crystal & symmetry & case & method & remark & surface energy σ [J m-2] \\
\hline
rutile zinc fluoride & - & (001) face, 4.8 Å thick layer & SevenNet-0 (machine-learned potential) & - & 0.69 \\
orthorhombic platinum silicide & Pnma & (100) face, 5.6 Å thick layer & revPBE & doubtful: it includes the strain energy of another functional's geometry & 1.38 \\
rock-salt YN & Fm-3m & (001) surface, 7.4 Å film & PBE & - & 1.01 \\
GeLaO₈SiTa & I4̄m2 & (100) face, 10.4 Å thick layer & PBEsol & - & 0.63 \\
Cu₃Sn & Pmmn & (100) face, 8.7 Å thick layer & PET-OMat-S (machine-learned potential) & - & 0.96 \\
galena (PbS) & Fm-3m & (110) surface, 18.8 Å film & r²SCAN+rVV10 & - & 0.59 \\
nickel trialuminide & C2/m & (010) face, 8.3 Å thick layer & EAM (force field) & - & 1.24 \\
strontium zirconate & Pnma & (001) face, 11.5 Å thick layer & PET-MAD-S 1.6 (machine-learned potential) & - & 1.33 \\
AgO & I41/a & (001) surface, 11.5 Å film & PBE & doubtful: it includes the strain energy of another functional's geometry & 0.80 \\
GeNiPtSi & Pmc2₁ & (010) face, 6.0 Å thick layer & PBEsol & doubtful: it includes the strain energy of another functional's geometry & 2.06 \\
CHf₃N₂ & P6₃22 & (101̄0) face, 14.2 Å thick layer & PET-OMAD-S (machine-learned potential) & - & 2.92 \\
ordered MgS₀.₅Se₀.₅ & P3m1 & (112̄0) face, 6.2 Å thick layer & PBEsol & doubtful: it includes the strain energy of another functional's geometry & 0.62 \\
full-Heusler MnNi₂Sn & - & (110) face, 4.2 Å thick layer & r²SCAN & doubtful: it includes the strain energy of another functional's geometry & 1.30 \\
BiO₂Rb & C2/c & (001) face, 5.0 Å thick layer & r²SCAN+D3(BJ) & - & 0.40 \\
AlBN₂ & P3m1 & (112̄0) face, 4.3 Å thick layer & PBEsol & - & 1.61 \\
indium nitride & F4̄3m & (110) face, 10.6 Å thick layer & PBE+D3(BJ) & doubtful: it includes the strain energy of another functional's geometry & 1.61 \\
CoCu₂Ni₂ & I4/mmm & (110) face, 7.0 Å thick layer & MACE-MPA-0 (machine-learned potential) & - & 2.08 \\
c-boron nitride & - & (110) face, 9.0 Å thick layer & non-SCC DFTB+LJ (tight binding) & - & 1.73 \\
AgCuLa₂Si₂ & P6̄m2 & (112̄0) face, 4.2 Å thick layer & MACE-MPA-0 (machine-learned potential) & - & 1.02 \\
ordered Sr₀.₅Ca₀.₅Te & P4/mmm & (110) face, 12.9 Å thick layer & PBEsol+D3(BJ) & - & 0.62 \\
O₄TiV & Cmmm & (100) face, 9.6 Å thick layer & PBEsol & doubtful: it includes the strain energy of another functional's geometry & 0.84 \\
chalcopyrite zinc tin antimonide & - & (110) face, 4.4 Å thick layer & AM05 & - & 0.44 \\
GaAlNP & R3m & (11-20) surface, 7.1 Å film & PBE & - & 0.50 \\
Cu2Sb-type manganese aluminum germanide & - & (100) face, 3.9 Å thick layer & PET-OMat-S (machine-learned potential) & - & 1.29 \\
zinc-blende CdTe & F-43m & (110) surface, 9.2 Å film & PBEsol & - & 0.27 \\
CSi₃ & P3m1 & (112̄0) face, 5.1 Å thick layer & PBEsol & doubtful: it includes the strain energy of another functional's geometry & 1.07 \\
HfMoSi & Pnma & (001) face, 16.3 Å thick layer & PET-MAD-S 1.6 (machine-learned potential) & - & 2.69 \\
MoW₂ & Fmmm & (010) face, 9.0 Å thick layer & PET-OMat-S (machine-learned potential) & - & 3.06 \\
CoPtNi & P3m1 & (11-20) surface, 4.0 Å film & PBE & - & 2.02 \\
NiAs-type vanadium phosphide & - & (112̄0) face, 11.0 Å thick layer & PET-OMat-S (machine-learned potential) & - & 1.91 \\
Co₃Fe & Pm3̄m & (111) face, 6.0 Å thick layer & PBEsol & - & 2.54 \\
Pb₂Pd & I4/mcm & (100) face, 10.5 Å thick layer & PBE & - & 0.50 \\